Calculated properties

| compound | symmetry | case | theory | superconducting temperature by isotropic Eliashberg theory [K] | experimental value |
|---|---|---|---|---|---|
| NbO | Pm-3m | - | isotropic Eliashberg theory in r²SCAN | 2.4 | superconducting temperature = 1.25 K (NaCl structure) |
| ordered Ba₀.₅Ca₀.₅Si₂ | I4̄m2 | spin-orbit: if heavy | isotropic Eliashberg theory in r²SCAN | 0.7 | - |